Computed values

r²SCAN run on Ta2SeS2 (space group P21/m) finished: C46 = 13.8 GPa